Computed values

At the band alignment in G0W0 (on r2SCAN's bands) level, a (110)-oriented surface of Ga2GeTe (space group I-42d) shows an E_vac − E_VBM at the G0W0 level of 5.38 eV, an electron affinity from one-shot GW of 4.21 eV, a G0W0 valence band offset (hole barrier) from CdTe at the most stable surface of -0.92 eV, a G0W0 limiting barrier height from CdTe of -0.92 eV and an E_CBM − E_CBM(CdTe) for the most stable facet in G₀W₀ of 0.27 eV.

According to DD-RSH-CAM with spin-orbit coupling, Mg2HgS3 (space group Fdd2) has a calculated Eg of 3.49 eV.

At the HSE06 hybrid DFT level, platinum(IV) selenide (PtSe2) (space group R-3m) shows a calculated Eg^dir of 1.37 eV.

At the HSE06 hybrid DFT level, lanthanum dioxide carbonate (La2O2(CO3)) (space group Ama2) shows a calculated Eg of 5.49 eV.

According to HSE06 hybrid DFT, TbSb3Se6 (space group P21/m) (remark: 4f levels left out) has a calculated Eg of 1.02 eV.

At the r2SCAN+rVV10 level, In2TeSe4 (space group I4/m) shows a mean atomic volume of 28.6 Å^3/atom.

At the r2SCAN meta-GGA level, pseudowollastonite-type YSiO2N (space group C2/c) shows a ρ of 4.17 g/cm^3, a signed distance to the hull of all other phases (positive above) of -1 meV atom⁻¹ and an E_coh of 6.73 eV atom⁻¹.

At the DFT (PBEsol) level, HfZr3C4 (space group Pm-3m) shows a mean atomic volume of 12.6 Å^3/atom.